Computed values

| compound | symmetry | system | functional | remark | surface energy [J/m²] |
|---|---|---|---|---|---|
| HfO2 | Pca21 | (100) surface, 10.4 Å film | PBE | doubtful: it includes the strain energy of another functional's geometry | 1.19 |
| NaSbTe₂ | R-3m | (11-20) facet, 6.5-Å-thick slab | PET-OMat-S+D3(BJ) (machine-learned potential) | - | 0.63 |